DFT results

With RPBE//rev-vdW-DF2, we obtain for the surface reaction C2H5(a) → C2H4(a) + H(a) on the Al termination of θ-CuAl2(001) in the presence of preadsorbed O (10.9 atoms per nm²) (lateral cell area: 1.46 nm²) (remark: the surface itself rearranges; an adsorbed state may be short-lived; the layer has a lower arrangement that the search missed; may include a further rebuilding of the surface) a barrier height from the adsorbed reactant to the transition state of 1.57 eV.
Calculations on the reaction CH3CC(a) → CH2CC(a) + H(a) on δ-Ni2Si(100), Ni termination, b < a < c axis convention with r2SCAN+rVV10//rev-vdW-DF2 (remark: the same calculation in rev-vdW-DF2 missed its lab check) yield a barrier height from the adsorbed reactant to the transition state of 0.82 eV.
Calculations on the reaction Rh(CH2CHCH2)3* → Rh(CH2CHCH2)2* + CH2CHCH2* on Rh(111) with r2SCAN+rVV10//rev-vdW-DF2 (remark: the same calculation in rev-vdW-DF2 missed its lab check; it probably has a faster way to split; the saddle is mainly another motion than the bond's breaking; the slab's lower magnetic state isn't used) yield a barrier height from the adsorbed reactant to the transition state of 0.43 eV and a transition-state energy referenced to the vapour-phase reactant of -1.19 eV.
Calculations on the reaction CHCHO* → HCO* + CH* on Mo(321) with RPBE//rev-vdW-DF2 yield a barrier height from the adsorbed reactant to the transition state of 0.93 eV.